| compound | symmetry | case | functional | computed energy gap [eV] |
|---|---|---|---|---|
| InGa6P4Sb3 | Cm | - | r2SCANh | 0.83 |
| ZrCd2Sb | I-4m2 | on the lattice of ZrZn2Sb | DFT (PBEsol) | 0.00 |